Simulation summary

Crystal	Theory	Remark	Result
KDyS₂(0001) covered by BaZnOS(011)	r²SCAN+rVV10	-	work of separation 0.81 J/m²; shortest distance across 2.59 Å; interface dipole 2.05 eV
NaNO₃(101̄1) covered by hexagonal CuAlO₂(112̄0)	r²SCAN+rVV10	-	work of separation 0.66 J/m²; shortest distance across 2.08 Å; interface dipole 1.28 eV
film of Sn(100) on NbB(111)	r²SCAN+rVV10	-	work of separation 2.38 J/m²; work of adhesion (at most twice the metal's surface energy) 1.19 J/m²; contact angle 0 degrees; spacing 2.23 Å
MgS(100) covered by GaSb(110)	r²SCAN+rVV10	-	work of separation 0.27 J/m²; shortest distance across 3.20 Å; interface dipole -0.11 eV
film of Zn(0001) on Sn-ended Ti₂SnC(0001)	r²SCAN+rVV10	-	work of separation 1.13 J/m²; work of adhesion (at most twice the metal's surface energy) 1.13 J/m²; contact angle 17 degrees; spacing 2.83 Å
two-layer MgPTe₃	r²SCAN+rVV10	this method failed a lab check: work of separation	work of separation 0.253 J/m²
ZrN(100) covered by YbIn(100)	r²SCAN+rVV10	-	work of separation 1.43 J/m²; shortest distance across 2.61 Å; contact potential 1.96 eV
PbS(110) covered by tetragonal BaTiO₃(100)	r²SCAN+rVV10	-	work of separation 0.89 J/m²; shortest distance across 2.49 Å; interface dipole 0.30 eV
Ca₂Pt₃O₈(0001) covered by Ti₂AlC(0001)	r²SCAN+rVV10	this method failed a lab check: work of separation	work of separation 8.27 J/m²
film of Cr(110) on La₂SiO₅(1̄01)	r²SCAN+rVV10	this method failed a lab check: a work of adhesion's change between two substrates	work of separation 1.50 J/m²; work of adhesion (at most twice the metal's surface energy) 1.50 J/m²; contact angle 121 degrees
Mn₃Ga(112) covered by W₂C(010)	r²SCAN+rVV10	-	work of separation 4.24 J/m²; shortest distance across 2.13 Å; contact potential -0.16 eV
La₂GeI₂(0001) covered by Cu₂MgSiS₄(110)	r²SCAN+rVV10	-	work of separation 0.21 J/m²; shortest distance across 3.11 Å; interface dipole 0.58 eV
NiAl(110) covered by V₈N(110)	r²SCAN+rVV10	-	work of separation 3.63 J/m²; shortest distance across 2.30 Å; contact potential -0.89 eV
Os(0001) on LaOCl(001) (matlockite structure)	r²SCAN+rVV10	this method failed a lab check: a work of adhesion's change between two substrates	work of separation 0.61 J/m²; work of adhesion (at most twice the metal's surface energy) 0.61 J/m²; contact angle 146 degrees
film of Al(111) on MoC(101̄1)	r²SCAN+rVV10	this method failed its lab check	work of separation 3.14 J/m²; work of adhesion (at most twice the metal's surface energy) 2.06 J/m²; contact angle 0 degrees
cubic CdS(110) covered by NiAl(110)	r²SCAN+rVV10	this method failed a lab check: work of separation	work of separation 1.28 J/m²
Pnnm OsP2(010) on I4/mmm SrO2(001)	r²SCAN+rVV10	-	work of separation 1.03 J/m²; shortest distance across 1.51 Å; interface dipole 0.06 eV
cubic GaN(100) covered by FeRh(100)	r²SCAN+rVV10	this method failed a lab check: work of separation	work of separation 4.41 J/m²
P41212 SiO2(101) on R-3 NiTiO3(0001)	r²SCAN+rVV10	-	work of separation 1.91 J/m²; shortest distance across 1.65 Å; interface dipole 3.54 eV
Im-3m Ta(110) on P4/nmm NdSF(001)	r²SCAN+rVV10	this method failed a lab check: work of separation	work of separation 2.46 J/m²
As₂Te₃(001) covered by CaIn₂P₂(0001)	r²SCAN+rVV10	-	work of separation 0.96 J/m²; shortest distance across 2.63 Å; interface dipole -0.17 eV
P-1 Ca2V2O7(101) on Fm-3m Rb2PbCl6(100)	r²SCAN+rVV10	-	work of separation 0.64 J/m²; shortest distance across 2.71 Å; interface dipole 0.57 eV
film of Ni(001) on LaOCl(001)	r²SCAN+rVV10	this method failed a lab check: a work of adhesion's change between two substrates	work of separation 0.79 J/m²; work of adhesion (at most twice the metal's surface energy) 0.79 J/m²; contact angle 137 degrees
BeSe(110) covered by Mg(101̄0)	r²SCAN+rVV10	this method failed a lab check: work of separation	work of separation 0.65 J/m²